First-principles data

At the GGA-PBEsol level, perovskite SrTiO3 with 6 Ba for Sr and 6 Zr for Ti in 8 formula units (one quasi-random cell, stress-free) (remark: not checked against measurements) shows an energy relative to 0.25 perovskite SrTiO3 + 0.75 perovskite BaZrO3 of 98.6 meV per formula unit.